Calculated properties

DFT-r2SCAN gives the praseodymium yttrium vanadium oxide PrY7V8O32 in No. 82 an E_form of -3.26 eV per atom.

DD-r2SCANH with spin-orbit coupling predicts that MgZnSe2 in Pmn21 has a calculated band gap Eg of 3.53 eV.

DFT-r2SCAN gives the niobium aluminum carbide Nb4Al3C6 in No. 194 a density ρ of 5.98 g cm⁻³, a ΔE vs. competing phases of 58 meV per atom, a cohesive energy (E_coh) of 6.75 eV per atom and a N(EF) of 0.22 per eV per atom.

r2SCAN+rVV10 predicts that Sc4Mg intermetallic in No. 139 (remark: the magnetic order is undecided) has a net magnetic moment μ of 0.54 Bohr magnetons per atom.

DFT-r2SCAN predicts that layered hexagonal MgMoN2 has an electron effective mass for density of states calculations of 3.57 m₀, a valence-band DOS effective mass of 0.49 m₀, a minimum CB to CB+1 separation ΔE_min around the CBM of 0.00 eV, an electron effective mass in the lightest direction of 0.43 m₀, an absolute CBM offset between spin channels of 0.00 eV and a vertical energy gap from the conduction band edge to the next band up of 0.00 eV.

DFT-r2SCAN gives the magnesium cadmium oxide MgCdO2 in No. 166 a bulk modulus B of 154 GPa.

DFT-HSE06 gives kesterite-type Cu2ZnSnSe4 a net magnetic moment μ of 0.00 Bohr magnetons per atom.

r2SCAN+rVV10 gives the (11-22) surface of YRu2 in P63/mmc a specific surface energy of 2.34 J/m².

DFT-HSE06 gives BiSb3S6 in P21/m a calculated minimum direct band gap of 1.82 eV and a calculated SOC-corrected band gap of 1.54 eV.

DFT-r2SCAN predicts that the (211) surface of Y2AgGa in Fm-3m has a specific surface energy of 1.25 J/m².

derived from HSE06, and from the study of self-trapping (r2SCAN, with the carrier's self-interaction removed), with any spin-orbit correction predicts that Hf3GeO8 in I-42m has a calculated band gap (including any spin-orbit correction) minus the self-trapped electron level depth of 3.80 eV.

DFT-r2SCAN predicts that the neutral Ta vacancy (VTa) in thorium tantalum nitride ThTaN3 in No. 62 has a change in net magnetic moment per vacancy of 1 Bohr magnetons.

DFT-r2SCAN predicts that Y8Ni8RuBi7 intermetallic in No. 216 has a net magnetic moment μ of 0.00 Bohr magnetons per atom.

DFT-r2SCAN predicts that the calcium zirconium nitride CaZr3N4 in No. 221 has a volume per atom of 12.4 Å³ per atom.

DFT-r2SCAN predicts that YPdAu intermetallic in No. 63 has a volume per atom of 20.2 Å³ per atom.

the study of adsorption in HSE06+D4 (starting from r2SCAN's structures) predicts that the (210) surface plane of tantalum nickel phosphide TaNiP in No. 62 has a COOH adsorption energy (HSE06+D4) of -1.96 eV, a COOH adsorption energy minus HCOO adsorption energy using HSE06 with Grimme's D4 dispersion correction of 1.04 eV and a HCOO adsorption energy (HSE06+D4) of -2.99 eV.

DFT-r2SCAN gives double perovskite La2MgGeO6 an E_form of -3.12 eV per atom.

the study of adsorption in HSE06+D4 (starting from r2SCAN's structures) gives the (110) surface of CaV3O6 in Immm an E_ads(H) from HSE06+D4 of 0.81 eV.

DFT-r2SCAN gives CoSi31B16P16 in No. 5 a shear elastic modulus of 97 GPa and a Young's modulus (Y) of 231 GPa.

r2SCAN+rVV10 predicts that NaGaTe2 in I-42d has a density ρ of 4.39 g cm⁻³, a ΔE vs. competing phases of 19 meV per atom and a cohesive energy (E_coh) of 2.98 eV per atom.

DFT-r2SCAN predicts that SrHgSiSe4 in No. 40 has a density ρ of 5.38 g cm⁻³, a ΔE vs. competing phases of -13 meV per atom and a cohesive energy (E_coh) of 3.44 eV per atom.

r2SCAN+rVV10 gives Ba3Bi4 in Cmcm an E_form of -0.98 eV per atom.

r2SCAN+U predicts that Ba3BiCr4(PO4)8 in No. 1 (remark: the magnetic order is undecided) has a net magnetic moment μ of 0.19 Bohr magnetons per atom.

DFT-r2SCAN predicts that Mg2Al2Po5 in No. 164 has a density ρ of 6.33 g cm⁻³, a ΔE vs. competing phases of 54 meV per atom and a cohesive energy (E_coh) of 2.86 eV per atom.

DFT-r2SCAN gives a neutral Cd vacancy in HgCd4S5 in Cmc21 (Cd-rich) a formation enthalpy of 3.86 eV.

r2SCANh predicts that the scandium indium gallium sulfide Sc7In24GaS48 in No. 146 has an E_form of -1.07 eV per atom.

the study of a defect in HSE06 (with r2SCAN's lattice and size correction) gives O vacancy in SrTi2O5 in Cmcm a HSE06-calculated depth of the deepest anion vacancy defect level, measured from the nearer of the VBM and CBM of 0.33 eV.

the study of doping limits (r2SCAN+rVV10, against HSE06's band edges) predicts that BaAu2GeSe4 in No. 20 has an n-type Fermi-level pinning position below the conduction band edge of 0.52 eV.

DFT-PBEsol gives the titanium molybdenum carbide Ti4MoC4 in No. 87 a volume per atom of 10.9 Å³ per atom.

r2SCAN+rVV10 predicts that the sodium erbium scandium bromide Na24Er7ScBr48 in No. 2 has a shear elastic modulus of 11 GPa and a Young's modulus (Y) of 28 GPa.

r2SCAN+rVV10 gives the (10-11) surface plane of magnesium cadmium telluride MgCd4Te5 in No. 156 (remark: perhaps lowered by a distortion) a specific surface energy of 0.42 J/m².

DFT-r2SCAN gives SrSbF5 in Pbcm an E_form of -3.27 eV per atom.